DFT results

According to GGA-PBE, a (110)-oriented surface of B2 RuTi (8.7 Å slab) has a surface energy γ of 2.52 J m⁻².
At the r²SCAN level, a (100)-oriented surface of stannic oxide in P42/nmc, #137 (10.8 Å slab) (remark: doubtful: it includes the strain energy of another functional's geometry) shows a surface energy γ of 1.20 J m⁻².
At the GGA-PBEsol level, a (001)-oriented surface of rock-salt scandium mononitride in Fm-3m, #225 (11.3 Å slab) (remark: doubtful: it includes the strain energy of another functional's geometry) shows a surface energy γ of 1.38 J m⁻².
According to r²SCAN, a (110)-oriented surface of ordered Sc0.25Ga0.25Al0.5N in P4mm, #99 (4.3 Å slab) (remark: doubtful: it includes the strain energy of another functional's geometry) has a surface energy γ of 1.22 J m⁻².
According to GGA-PBE, a (100)-oriented surface of antimony tritelluride in Immm, #71 (6.5 Å slab) (remark: doubtful: it includes the strain energy of another functional's geometry) has a surface energy γ of 0.22 J m⁻².
At the revPBE level, a (10-10)-oriented surface of zirconium mononitride in P63/mmc, #194 (8.2 Å slab) (remark: doubtful: it includes the strain energy of another functional's geometry) shows a surface energy γ of 1.52 J m⁻².
According to GGA-PBEsol, a (0001)-oriented surface of β-tin(IV) nitride (3.4 Å slab) has a surface energy γ of 0.90 J m⁻².
At the GGA-PBEsol level, a (001)-oriented surface of CrB-type nickel monoboride (4.5 Å slab) shows a surface energy γ of 2.80 J m⁻².
At the GGA-PBEsol level, a (11-20)-oriented surface of wurtzite cadmium(II) sulfide in P63mc, #186 (6.2 Å slab) shows a surface energy γ of 0.42 J m⁻².
At the GGA-PBE level, the (101) surface of Bi2O2Te in I4/mmm (3.8 Å film) shows a surface energy γ of 0.40 J m⁻².
According to PET-OMat-S (machine-learned potential), the (001) surface of CaMoO4 in I41/a (5.5 Å film) has a surface energy γ of 0.35 J m⁻².
According to PET-MAD-S 1.6 (machine-learned potential), a (010)-oriented surface of HfMoP2 (hafnium molybdenum phosphide) in Imm2, #44 (3.4 Å slab) has a surface energy γ of 2.06 J m⁻².
At the DFT-LDA level, a (010)-oriented surface of TiHf2CN2 in Imm2, #44 (9.0 Å slab) (remark: doubtful: it includes the strain energy of another functional's geometry) shows a surface energy γ of 1.96 J m⁻².
According to GGA-PBE, the (100) surface of stishovite (SiO2) in P42/mnm (12.6 Å film) (remark: doubtful: it includes the strain energy of another functional's geometry) has a surface energy γ of 0.97 J m⁻². Experimentally, SiO2 (amorphous) has a mean surface energy of 0.26 J/m² (siloxane (Si-O-Si) surface).
At the GGA-PBE level, a (100)-oriented surface of Co2AgCu4 intermetallic in C2/m, #12 (10.5 Å slab) shows a surface energy γ of 1.70 J m⁻².
According to PBE+D3(BJ), a (100)-oriented surface of Ga3As2Sb in I-4m2, #119 (8.2 Å slab) (remark: doubtful: it includes the strain energy of another functional's geometry) has a surface energy γ of 0.73 J m⁻².